G0W0 with spin-orbit coupling gives ThHf3Zr4O16 (space group I-4m2) a theoretical electronic band gap of 6.08 eV.
HSE gives Mo<sub>2</sub>NbAgTe<sub>6</sub> (space group P6<sub>3</sub>/mcm) a theoretical electronic band gap of 0.94 eV.
HSE gives norbergite-type Al<sub>3</sub>BO<sub>6</sub> a theoretical electronic band gap of 7.59 eV.
r²SCANh predicts that Ga<sub>2</sub>Sr<sub>3</sub>As<sub>4</sub> (space group C2/c) has a theoretical electronic band gap of 1.54 eV.
HSE predicts that PdTl<sub>2</sub>As<sub>4</sub>Se<sub>6</sub>S<sub>2</sub> (space group P-1) has a theoretical electronic band gap of 1.53 eV.
r²SCAN+rVV10 predicts that HgTe<sub>7</sub> (space group P3<sub>1</sub>21) has a theoretical electronic band gap of 0.85 eV.
HSE predicts that RhPO<sub>4</sub> (space group Imma) has a theoretical electronic band gap of 3.14 eV.
r²SCAN gives NbTi<sub>4</sub>N<sub>4</sub> (space group I4/m) a theoretical electronic band gap of 0.00 eV.